We ran r2SCAN on Li5Mn3Sb4 (I-42m) and found that its formation energy is -0.49 eV/atom.
When NaCa$_3$NbN$_4$ (P$\bar{1}$) (no spin) is calculated with PBE, the formation energy is -0.97 eV/atom.
We ran HSE06 on KAlTe$_2$ (C2/c) and found that its formation energy is -0.94 eV/atom.
We ran r2SCAN on LiPdP (P$\bar{3}$m1) and found that its formation energy is -0.56 eV/atom.